Si2N2O (Cmc21), Pd migration by the interstitial mechanism, path: the lowest for long-range travel along one line, charge +1
functional: r²SCAN
remark: a rival form or path lies close; the supercell may bias an open shell's anisotropy; not checked against measurements
biaxial strain sensitivity of the activation energy for migration, (001) plane, tension positive: -83 meV/%
change in migration barrier per unit tensile strain, uniaxial stress along [100]: -3 meV/%

rhombohedral perovskite LaAlO3, Co hopping between interstitial positions, path: the lowest for long-range travel, charge 0
functional: GGA-PBEsol
remark: rough, as the host's stress is far from linear; a rival form or path lies close; the supercell may bias an open shell's anisotropy; depends on the cell's size; not checked against measurements
biaxial strain sensitivity of the activation energy for migration, (001) plane, tension positive: -32 meV/%
smallest signed change in migration barrier per unit tensile strain over all orientations, uniaxial stress along [100]: -52 meV/%
maximum strain derivative of the migration barrier over orientations, uniaxial stress along [100] (tensile strain positive): 54 meV/%